First-principles data

Q: What does r2SCAN+rVV10 give for the band of the Ga-O stretch of O bonded to Ga and Mo (mixed with the Mo-O stretch of O bonded to Ga and Mo; one mode per cell) at the reacting site before the step O-MoO2Cl* + H2O → O-MoO2(OH)* + HCl (earlier: MoO2Cl2 binds at O-H and loses Cl as HCl) on amorphous InGaZnO4 with a surface OH density of 6.9 nm⁻² (1.2 nm² cell) (remark: one small patch, and a learned potential made the glass)?
A: The average length of the bonds undergoing the stretching vibration is 1.831 angstrom and the bond-projected interatomic force constant in Cartesian coordinates is 12.2 eV/Å².

Q: What does PBEsol ΔSCF on r2SCAN geometries give for the Hf_Zr-Si_Zr associate in monoclinic ZrO2 (space group No. 14) (charge 0, atom: Hf with 7 O at 2.04 to 2.27 Å, part of the defect) (remark: such values missed their lab check, which had only other elements; the frozen core may make Hf's shifts 10 to 20% too large)?
A: The Hf 4f core-level shift with respect to Hf_Zr in the 0 charge state is -0.06 eV.